Calculated properties

When the (10-10) face of lanthanum monosulphide (LaS) (P6_3/mmc) is calculated with DFT-r2SCAN, the work function φ is 3.13 eV. When LaS (phase not stated) is measured, the work function is 4.15 eV (1700 K, thermionic emission).
We ran DFT-r2SCAN on the (110) face of MgPtAs (F-43m) and found that its work function φ is 4.25 eV.